Formula  Space group  Case  Method  Result
CuGeO₂  No. 129  -  rVV10  minimum optical phonon frequency ω_min at the Γ point (imaginary modes negative) -117.9 cm^-1
ordered Cd₀.₅Hg₀.₅Te  No. 156  at 1 GPa  Stillinger-Weber (force field)  minimum optical phonon frequency ω_min at the Γ point (imaginary modes negative) 45.45 cm^-1
delafossite ScAgO2  R-3m  -  PBEsol  minimum optical phonon frequency ω_min at the Γ point (imaginary modes negative) 96.27 cm^-1; relative permittivity ε_r (electronic contribution, averaged over directions) 6.084; isotropically averaged refractive index n(λ → ∞) 2.466; refractive index difference n_e − n_o -0.127
CaH₂O₂  -  2D sheet, -1.5% biaxial strain in its plane  r2SCAN  minimum optical phonon frequency ω_min at the Γ point (imaginary modes negative) 251.1 cm^-1